We ran r2SCAN ΔSCF on r2SCAN+rVV10 geometries on a surface Cu atom (bonded to 9 Cu, and to Br and Zr of the adsorbate; 0.1 Å above the adsorbate-free surface's top heavy atom; one of 2 alike) beside intact adsorbed ZrBr4 on clean Cu(111) (adsorption density 1.14 nm⁻²) (remark: its lab check passed, but had no case like this) and found that its Cu 2p3/2 core-electron binding energy (CEBE) from EF on a scale anchored to one measured line is 932.64 eV, its Cu 2p3/2 CLS relative to the substrate component is -0.16 eV, its initial-state contribution to the Cu 2p3/2 core-level shift relative to the substrate peak is -0.21 eV and its screening component of the substrate-referenced copper 2p3/2 binding-energy shift is 0.05 eV.
When a surface Ir atom (bonded to 9 Ir, and to N of the adsorbate; 0.1 Å above the adsorbate-free surface's top heavy atom; one of 3 alike) beside adsorbed atomic N on clean Ir(111) (adsorption density 0.98 nm⁻²) is calculated with RPBE ΔSCF on r2SCAN+rVV10 geometries, the Ir 4f7/2 core-electron binding energy (CEBE) from EF on a scale anchored to one measured line is 60.74 eV and the Ir 4f7/2 CLS relative to the substrate component is -0.06 eV.